First-principles data

* Ni₄InSi (nickel indium silicide) in P6̄m2: SevenNet-l3i5 (machine-learned potential) ΔE_f -0.22 eV atom⁻¹
* SnMgO2, sheet, -1% biaxial strain in its plane: r2SCAN (remark: doubtful) hole effective mass m_h* harmonically averaged over directions 1.515 m_0
* Sr₂PbTiO₆ (strontium lead titanium oxide) in P4mm: SevenNet-l3i5 (machine-learned potential) ΔE_f -2.38 eV atom⁻¹
* WSSe, sheet, -1% biaxial strain in its plane: HSE03 (remark: doubtful) CBM depth below vacuum 3.17 eV
* HfSn3O8 in Immm, on the lattice of HfTi3O8: PBE m_e* 0.34 m_0
* PbHfH6 in C2/m: PET-MAD-S 1.6 (machine-learned potential) (remark: without LO-TO splitting) highest Γ-point phonon frequency 1388 1/cm
* MnRbOF₃ in Pbam: PBE+U atomic volume 16.2 Å³/atom
* hexagonal germanium dioxide: rSCAN (remark: doubtful: it includes the strain energy of another functional's geometry) ΔE_f -1.76 eV atom⁻¹; vs measured: formation enthalpy = -551 kJ/mol (hexagonal, 298 K)
* GaInNAs in R3m, -1% uniaxial strain along [0001]: r2SCAN calculated band-gap energy 0.00 eV
* FePt₂Mn intermetallic in Pmmm: PET-OMat-S (machine-learned potential) atomic volume 13.0 Å³/atom
* L10 PdPt: PBE electronic DOS in a window of about ±0.2 eV centered on the Fermi energy 1.910 states/eV per atom, VRH shear modulus G 58.39 GPa, polycrystalline Young's modulus (Hill) 160.4 GPa, elastic constant C11 313.2 GPa, elastic constant C12 140.4 GPa, elastic constant C13 182.8 GPa
* NbWTe4, sheet, +3% biaxial strain in its plane: PBE E(ε) − E(0) 15.42 meV atom⁻¹, average in-plane stress (tensile positive) 2.130 N/m